Simulation summary

(101) surface of α-cristobalite SiO$_{2}$ with a single-silanol density of 4.9 nm⁻², Al atom (in AlClHO; bonded to O and Cl, and to 2 O of the surface) of the adsorbed product of the step O-AlCl2* + H2O → O-AlCl(OH)* + HCl (earlier: AlCl3 monomer binds at O-H and loses Cl as HCl), coverage 0.61 per nm² | r²SCAN on r²SCAN+rVV10 geometries (remark: the product may have lower forms) | ground-state q$_{Bader}$(Al): 2.47 e | Bader charge on Al in the core-hole state, including the charge of the hole: 2.88 e | change in adsorbate Bader electron population from the ground state to the core-hole state (overestimates electron transfer): 0.26
amorphous InGaZnO4, O atom (bonded to 1 Ga and 2 Zn; 2.53 Å from the defect) at interstitial H (charge -1; as H on metal; nearest metals Ga at 1.5 Å, Zn at 2.3 Å, Ga at 2.5 Å, Ga at 2.9 Å and Zn at 3.0 Å) | r2SCAN meta-GGA (remark: such values missed their lab check; a learned potential made the glass; the structure isn't a minimum in HSE06; usually not the lowest form at this charge; the sign means little, as η is near 1) | ¹⁷O QCC (C_Q): 4.52 MHz | quadrupole asymmetry parameter η: 0.95